* atomic Cl adsorbed on TiN(111), with a full layer of F in the places of the next N, surface concentration 1.08E14 cm-2: vdW-DF2 (remark: an idealized termination; a bond of the surface opens) shortest bond from adsorbate Cl to surface Ti 2.54 Å